Simulation summary

| Formula | Symmetry | Theory | Remark | E_mix (ref. TiV₅ and HfV₅, both Cmmm) [meV atom⁻¹] |
|---|---|---|---|---|
| monoclinic ordered Hf₀.₅Ti₀.₅V₅ | C2/m | LDA (VWN) | doubtful: it includes the strain energy of another functional's geometry | 3.698 |